Task: estimate the optB88-vdW//r²SCAN+rVV10 result for the reaction Ru(cymene)(chd) → C16H21Ru* + H* (by C-H scission; Ru(cymene)(chd) = (1,3-cyclohexadiene)(p-cymene)ruthenium) at a full inhibitor layer of butanethiol (bound by BuSH → C4H9S* + ½ H2; 5.7 per nm²), less one molecule per cell, on bare (0001) face of ruthenium (1.57 nm² of surface per supercell) (remark: not checked against measurements).
Answer: final-state energy with products adsorbed, relative to reactants at infinite separation -0.12 eV

Q: What does optB88-vdW//rev-vdW-DF2 give for the surface reaction CH3C(CH2)OH* → CH3C(CH)OH* + H* on the Si-terminated MnP-type RhSi(011) surface (axes b < a < c) (remark: not checked against measurements)?
A: The reaction energy with each species adsorbed separately is -0.05 eV.

Task: estimate the r²SCAN+rVV10//rev-vdW-DF2 result for BH2(ads) → BH(ads) + H(ads) on the Mo(321) surface (remark: not checked against measurements).
Answer: reaction energy with each species adsorbed separately -0.17 eV

Task: estimate the r²SCAN+rVV10//rev-vdW-DF2 result for cleavage of oxygen from surface-bound HCHO, with CH2 and O both staying adsorbed, on RuAl(100) terminated by aluminum (remark: not checked against measurements).
Answer: reaction energy with each species adsorbed separately -0.38 eV

Task: estimate the rev-vdW-DF2//r²SCAN+rVV10 result for the reaction Ge-H* + HfCl4 → Ge-HfCl3* + HCl on (2×1)-reconstructed Si0.5Ge0.5(100) with each dimer atom capped by one H (1.22 nm² of surface per supercell) (remark: not checked against measurements; one random arrangement of the alloy).
Answer: final-state energy with products adsorbed, relative to reactants at infinite separation 0.75 eV, reaction energy from the separated reactants to the separated products 1.09 eV and byproduct desorption energy, E_des 0.34 eV

Q: What does HSE06-D3(BJ)//r²SCAN+rVV10 give for the etch step (*N)2SiF2 + CH3F(g) → (*N)SiF3 + *N(CH3) (CH3F breaking the Si-N back bond; once the site has reacted with 1 HF) on amorphous Si3N4 with 4.3 F and 4.3 NH per nm² (at the Si that starts bonded to F at 1.58, F at 1.58, N at 1.72 and N at 1.74 Å, whose 1.72 Å bond breaks, 1.16 nm² cell) (remark: not checked against measurements; its edge-sharing tetrahedra may be unusually reactive; one patch of a glass that a learned potential made; one site of one small amorphous model; the surface is metastable, as it has a lower form)?
A: The ΔE_rxn from isolated reactants to product is -0.96 eV.

Task: estimate the r²SCAN+rVV10 result for the reaction MoCl5 → MoCl4* + Cl* at a full inhibitor layer of 3-hexyne (bound by hexyne → C6H9* + ½ H2; 3.4 per nm²), less one molecule per cell, on bare (0001) face of cobalt (1.47 nm² of surface per supercell) (remark: not checked against measurements).
Answer: final-state energy with products adsorbed, relative to reactants at infinite separation -2.94 eV

Q: What does ωB97M-V//r²SCAN+rVV10 give for the reaction O-H* + Hf(OiPr)4 → O-Hf(OiPr)3* + iPrOH (Hf(OiPr)4 = tetraisopropoxohafnium) at a full inhibitor layer of (dimethylamino)trimethylsilane (bound by SiMe3(NMe2) + H* → SiC3H9* + C2H7N; 2.8 per nm²), less one molecule per cell, on amorphous SiO2 with 4.1 OH per nm² (1.45 nm² cell) (remark: not checked against measurements; one patch of a glass that a learned potential made; the slab has a lower form)?
A: The final-state energy with products adsorbed, relative to reactants at infinite separation is -1.67 eV and the reaction energy from the separated reactants to the separated products is -0.56 eV.